DFT results

Formula, Symmetry, Case, Method, Remark, Result, lab value
CoCuAl, I4mm, +0.75% uniaxial strain along [100], WC, -, density of states within about 0.2 eV of the Fermi level 0.479 states/eV per atom; mean Fermi velocity 3.898 10⁵ m/s, -
HgZn4S2Te3, Cm, -, Stillinger-Weber (force field), -, volume 25.8 Å³ per atom, -
Na2ScRuO6, Fm-3m, -, LDA (VWN), -, calculated band gap 0.00 eV, -
Sc4CoPt3, Pmm2, -, vdW-DF-cx, doubtful: the smearing may have much effect on the result, largest spin moment on one atom 0.002 μB, -
ruthenium tetraoxide, C2/c, at 1.5 GPa, HSE06+D3, -, calculated band gap 3.74 eV, -
BaIrGeO6, P312, "+2% biaxial strain in the (0001) plane, other dimensions held", MACE-MPA-0 (machine-learned potential), -, "energy relative to the unstrained cell 8.751 meV/atom; mean in-plane stress, positive in tension 4.429 GPa", -
RbMg4As3, P4/mmm, on the lattice of RbMg4Sb3, HSE06, -, calculated smallest direct gap 1.621 eV; hole mass (harmonic mean over directions) 0.753 m_e, -
MgSn5Se6, C2/m, -, PBEsol, -, volume 25.5 Å³ per atom, -
Zn7CuO8, P4/mmm, -, r²SCAN+rVV10, -, magnetic moment 0.06 μB per atom, -
ZrAg2Ga, Fm-3m, -, r2SCAN, -, volume 17.9 Å³ per atom, -
La4Ni6Au2SiGe7, I-42m, +2% biaxial strain in the (001) plane, TM, -, density of states within about 0.4 eV of the Fermi level 0.567 states/eV per atom, -
PtCu5Co4, P3m1, -, HSE06, -, calculated band gap 0.00 eV, -
Y2Zn2In, P4/mbm, -, PET-OMat-S (machine-learned potential), -, volume 23.0 Å³ per atom, -
CuFe3PtNi, Pm, -, PBEsol, -, density 11.25 g/cm³; mean distance to the nearest neighbour 2.496 Å; lattice constant a 4.407 Å; lattice constant b 2.615 Å; lattice constant c 6.209 Å; β of the conventional cell 91.25 °, -
Ba5Sb2OSe, P4/mmm, -, PBEsol, -, elastic constant C33 71.17 GPa; elastic constant C44 17.12 GPa; Poisson's ratio (Hill average) 0.262; longitudinal speed of sound in a polycrystal 3.546 km/s; transverse speed of sound in a polycrystal 2.014 km/s; elastic Debye temperature 202.2 K, -
Li4Tl2Al2Se3S5, P1, -, PET-MAD-S 1.6+D3(BJ) (machine-learned potential), -, formation energy -1.12 eV per atom, -
SrPbSSe, R3m, -, r2SCAN, -, hole mass (harmonic mean over directions) 0.392 m_e; shear modulus (Hill average) 29.68 GPa; Young's modulus (Hill average) 74.62 GPa; elastic constant C11 87.36 GPa; elastic constant C12 27.31 GPa, -
Sb2Ga2NAs3, P3m1, -, PBEsol, -, volume 23.5 Å³ per atom, -
Al2TaNbO8, P-1, -, PBEsol, -, volume 10.0 Å³ per atom, -
RbSc5Te8, C2/m, +2% uniaxial strain along [100], PBEsol, -, "energy relative to the unstrained cell 1.507 meV/atom; uniaxial stress, positive in tension 0.823 GPa", -
Fe3CoSi4, R3, -, PBEsol+DMFT, -, largest lasting moment of a d shell in the paramagnet 0.386 μB; largest instantaneous moment of a d shell 1.634 μB; mass enhancement of the quasiparticles 1.546, -
tetragonal TlInTe2, I4/mcm, -, PBEsol, -, calculated band gap 0.15 eV, band gap = 0.86 eV (indirect)
Ti3MoAl2, P-3m1, -1.5% uniaxial strain along [0001], r2SCAN, -, mean transverse strain 0.295 %, -
C10H10Cl4N2Pt, C2/m, at 1.5 GPa, r²SCAN+D3(BJ), without LO-TO splitting, highest zone-center phonon 3259 cm⁻¹, -
Cd2SeTe, R3m, -, r2SCAN, -, volume 32.0 Å³ per atom, -
niobium(IV) oxide, Fm-3m, -, PET-OMat-S (machine-learned potential), -, bulk modulus 268 GPa, "NbO2 (tetragonal, I41/a): bulk modulus = 235.8 GPa (298 K, adiabatic, Hill average from single-crystal constants, ultrasonic pulse)"
GeH3BCl5PSi, P21/m, at 1 GPa, HSE06+D3(BJ), -, electron effective mass 1.74 electron masses, -
Hf3C2Sb, P63/mmc, -, PBEsol, -, volume 15.3 Å³ per atom, -
Rb2NaBi, P63/mmc, -, PBEsol, -, shear modulus (Hill average) 7.52 GPa; Young's modulus (Hill average) 18.69 GPa; elastic constant C11 24.63 GPa; elastic constant C12 8.31 GPa; elastic constant C13 6.15 GPa; elastic constant C33 19.45 GPa, -
LiNCO, R3m, -, PBEsol, -, volume 10.7 Å³ per atom, -
wolframite-type GaTaO4, P2/c, +1% biaxial strain in the (001) plane, r2SCAN, -, volume 10.7 Å³ per atom, -
BaSrMgGa2P4, Cm, -, mBEEF, -, electron effective mass 0.34 electron masses, -